formula  case  method  remark  result
wurtzite aluminum nitride  defect pair of Sc replacing Al and Y replacing Al, charge -1, spin 1/2, about C1 symmetry, nucleus: Al with 4 N at 1.85 to 1.90 Å, 3.16 Å from the atom with the most spin  DD-PBE0 on HSE06 geometries  -  quadrupole coupling constant C_Q(²⁷Al) -2.96 MHz; atomic spin population (Voronoi partitioning) 0.006 electrons
Ti(CH3C(CH3)O) adsorbed on Si/Ti-terminated C54-TiSi2(131) (axes a < b < c)  -  RPBE//rev-vdW-DF2  the same calculation in rev-vdW-DF2 missed its lab check  formation energy w.r.t. Ti(s) + CH₄(g) + H₂O(g) + H₂(g) 1.53 eV